| crystal | space group | case | method | electron band mass [m₀] |
|---|---|---|---|---|
| ordered NaBr$_{0.75}$Cl$_{0.25}$ | Pm$\bar{3}$m | ε$_{biax}$ = +2% in the (001) plane | DFT-LDA | 0.31 |